## BaZnAlSi₂(100) surface [I4̄m2, tetragonal], 6.7 Å film
HSEsol results
work function: 3.43 eV

## Ti₄Mo₃, film, in (101̄1) orientation,, about 11 Å thick ({433} on the underlying cubic axes)
PBEsol results
work function: 3.30 eV

## orthorhombic RuB₂(100) surface, 10.0 Å film
PBEsol results
work function: 5.08 eV

## Sc₂NiIn₂Sn₄(100) surface [Cmmm, orthorhombic], 6.3 Å film
r2SCAN results
work function: 4.15 eV

## FeCoSi [Pnma], (010) surface, 7.4 Å film
r2SCAN results
work function: 4.69 eV

## TiCu₂Al(110) surface [Fm3̄m, cubic], 6.3 Å film
HSE06 results
work function: 4.58 eV

## MoCr(010) surface [Cmmm, orthorhombic], 6.4 Å film
TASK results
remark: doubtful
work function: 4.22 eV

## Sc4CP2 [Pbam], (100) surface, 12.9 Å film
PBEsol results
work function: 3.60 eV

## Co₂AlSi(110) surface [P4/mmm, tetragonal], 7.6 Å film
PBEsol results
work function: 5.01 eV

## Pt₃Sn(0001) surface [P6₃/mmc, hexagonal], 4.6 Å film
r2SCAN results
work function: 5.12 eV

## InBi(112̄0) surface [P6̄m2, hexagonal], 8.6 Å film
AM05 results
work function: 3.93 eV

## YPtPdIn [F-43m], (110) surface, 7.1 Å film
HSEsol results
work function: 3.80 eV